{"compound": "tetragonal CrNb2", "space_group": "I4/mmm, No. 139", "method": "MVS", "density of states within about 0.4 eV of the Fermi level [states/eV per atom]": 1.114}
{"compound": "TiV2Ir", "space_group": "F-43m", "method": "r²SCAN", "density of states within about 0.4 eV of the Fermi level [states/eV per atom]": 0.825}